Task: estimate the r2SCAN+rVV10 result for AuSn3Se4 (I4/mmm).
Answer: ρ × λ (worst axis) 24.2 ×10⁻¹⁶ Ω m²